Ba3 S4 Sn1 (space group Pmm2, orthorhombic) by SevenNet-0 (machine-learned potential) -> mean atomic volume 32 Å³/atom